Computed values

PtAuAl4 (space group P4/mmm)
functional: r²SCAN
remark: doubtful: the cell and its end members may not have kept one structure
mixing energy relative to AuAl₂ and PtAl₂ in the Fm3̄m structure: 1.380 meV/atom

Pt₃AuAl₈ (space group Pm3̄m, cubic)
functional: RPA@r2SCAN
mixing energy relative to AuAl₂ and PtAl₂ in the Fm3̄m structure: -10.97 meV/atom